Computed values

Compound & Space group & System & Method & Remark & Magnetization M [μ_B/atom] & measured \\
\hline
VTi$_3$O$_8$ & Cm & -1.5% (001) biaxial strain & PBE+U & - & 0.1 & - \\
Lu5Fe2C7 & Cmmm & - & GGA-PBE & - & 0.0 & - \\
tetragonal GaMn$_3$ & - & +2% [100] uniaxial strain & GGA-PBE & - & 0.4 & unstrained GaMn3 (D0_22, I4/mmm): saturation moment per atom = 0.1 μB \\
Li2IrO3 & C2/m & +3% uniaxial strain along [001], other dimensions held & HSE06@PBE & - & 0.2 & - \\
Fe2W & P63/mmc & +2.4% shear strain between [0001] and [1-100] & GGA-PBEsol & doubtful & 0.4 & - \\
VTiO$_4$ & P2$_1$/c & - & LDA & - & 0.2 & - \\
BaNi9As5 & P63/mmc & - & GGA-PBE & - & 0.0 & - \\
Ni$_2$Cs$_2$Ge$_2$O$_7$ & P-31m & - & r²SCAN & - & 0.0 & - \\
MnSrO$_3$ & Pm-3m & external pressure of 4.5 GPa & rVV10 & - & 0.6 & - \\
Sn$_2$Fe$_3$Cr$_3$ & P-6m2 & - & revTPSS & - & 0.9 & - \\
CrTa$_5$C$_6$ & C2/m & - & GGA-PBEsol & - & 0.2 & - \\
GdZnTl & P63/mmc & - & LDA & - & 2.4 & - \\